Benchmark for Na2Zn3(SeO3)4·2H2O (C2/c)

Density: calculated: r2SCAN+rVV10 3.83 g/cm³ | measured: 3.589 g/cm³ (calculated from X-ray cell)